| crystal | space group | functional | refractive index at long wavelengths | electronic permittivity | refractive index at 589 nm | birefringence at long wavelengths | birefringence at 589 nm | Abbe number |
|---|---|---|---|---|---|---|---|---|
| Ba4Nb2O9 | P63/m | r2SCAN shifted to the HSE06 gap | 1.95 | 3.78 | 1.98 | 0.071 | 0.078 | 35 |